Computed values

We ran PBEsol on the band of the C-H stretch of CH3 bonded to three Ru (the lower in wavenumber of 2 such; one mode per cell) at the reacting site after the step AlMe3 → AlMe2* + Me* on p(2×2)-O on Ru(0001) at a quarter monolayer in hcp hollows (1.0 nm² cell) (remark: not checked against measurements; the product may have lower forms) and found that its IR intensity per cell from the dynamic dipole normal to the surface is 0.0 km/mol.
When *N2O → *N2 + *O on PF3*-precovered Rh(111), 3.0 PF3* nm⁻² (1.01 nm² cell) is calculated with r2SCAN+rVV10//rev-vdW-DF2 (remark: the same calculation in rev-vdW-DF2 missed its lab check on clean surfaces' barriers; the slab's lower magnetic state isn't used), the reaction barrier measured from the adsorbed reactant is 0.00 eV, the transition-state energy relative to the separately adsorbed products is 2.82 eV, the ETS relative to the gas-phase reactant is -0.63 eV and the transition-state energy relative to that on the clean surface, both referenced to the gas phase is -0.08 eV.
We ran r2SCAN on the F interstitial at the Al-terminated θ-CuAl2(001)–Ta-terminated WC-type TaN(0001) coincidence interphase boundary (one solute atom per 1.08 nm², matched at 3:15 surface cells, rotated by 15°, TaN strained by 0.1% and -3.7%) (remark: this method missed its lab check; an idealized interface, with no sites tried inside the TaN; the host has moments that may be an artifact; the conductor would break within itself first; the fracture surfaces are metastable) and found that its solute-induced change in the work of separation per solute atom in the Rice-Wang model, solute on the CuAl2 side after fracture (negative = embrittling) is -0.97 eV and its ΔW_sep (solute on the CuAl2 fracture surface) is -0.14 J/m².
We ran TASK on the C-site vacancy in the interface region of Al2O3 on a 4H-SiC(0001) substrate (5.9 Å into the 4H-SiC from interface 2, the C face, (000-1), of 4H-SiC against Al2O3, at a site bonded to 4 Si) (remark: one site in one model; shallow levels aren't counted) and found that its favored charge state with the Fermi energy at the 4H-SiC VBM is 2 e and its stable charge state at the CBM of 4H-SiC is -2 e.